Computed values

r2SCAN+rVV10 run on K3VO4 in I-43m finished: ΔE_f = -2.3 eV atom⁻¹
r²SCAN run on WNi₄ in I4/m, #87 finished: ΔE_f = -0.1 eV atom⁻¹
r²SCAN run on TiBeSi in I4₁md, #109 finished: ΔE_f = -0.5 eV atom⁻¹
r²SCAN run on CaVO₃(OH) in Cm, #8 finished: ΔE_f = -2.5 eV atom⁻¹
r²SCAN run on Na₂PtAs₂ in P4/mbm, #127 finished: ΔE_f = -0.6 eV atom⁻¹
r2SCAN+U run on wolframite-type iron vanadate in P2/c, #13 finished: ΔE_f = -2.0 eV atom⁻¹; vs observed: FeVO4 (P-1): formation enthalpy = -277.72 kcal/mol (298 K)
HSE run on ordered LiIn₀.₅Ga₀.₅O₂ in I-4, #82 finished: ΔE_f = -1.9 eV atom⁻¹
r2SCAN+rVV10 run on K2HfCl6 in Fm-3m finished: ΔE_f = -2.3 eV atom⁻¹; vs observed: formation enthalpy = -1957 kJ/mol (298 K)
GGA-PBEsol run on Y5Se4 in I4/m finished: ΔE_f = -1.6 eV atom⁻¹
HSE run on octalithium plumbate in R-3, #148 finished: ΔE_f = -1.7 eV atom⁻¹
r2SCAN+rVV10 run on NaCa2N in R-3m finished: ΔE_f = -0.7 eV atom⁻¹
r²SCAN run on Ca₂NiCd in Cmcm, #63 finished: ΔE_f = -0.1 eV atom⁻¹
r²SCAN run on KBa₄Nb₃S₁₂ in P-1, #2 finished: ΔE_f = -1.7 eV atom⁻¹
r²SCAN run on purple plague (AuAl₂) in Fm-3m, #225 finished: ΔE_f = -0.5 eV atom⁻¹; vs observed: formation enthalpy = -30.2 kcal/mol, or -0.437 eV/atom (298 K)
HSE run on Ca₃SbP in Pnma, #62 finished: ΔE_f = -1.2 eV atom⁻¹
r²SCAN run on ScFeIr₆ in P4/mmm, #123 finished: ΔE_f = -0.4 eV atom⁻¹
r²SCAN run on Zr(SeO₃)F₂ in Pnma, #62 finished: ΔE_f = -2.6 eV atom⁻¹
r²SCAN run on Li₂Mo₃Ir₁₅ in Cmcm, #63, non-spin-polarized finished: ΔE_f = -0.3 eV atom⁻¹
r²SCAN run on CuAl2-type CuIn₂ finished: ΔE_f = 0.0 eV atom⁻¹
r²SCAN run on half-Heusler titanium cobalt antimonide finished: ΔE_f = -0.7 eV atom⁻¹
GGA-PBEsol run on Li₆Pt₇Al₁₆ in Fm-3m, #225 finished: ΔE_f = -0.7 eV atom⁻¹
GGA-PBEsol run on SrIn3Pb in I-4m2 finished: ΔE_f = -0.2 eV atom⁻¹
r²SCAN run on Sr2BiSbO6 in P21/c finished: ΔE_f = -2.2 eV atom⁻¹
r2SCAN+D4 run on YHS in P-6m2, #187 finished: ΔE_f = -1.8 eV atom⁻¹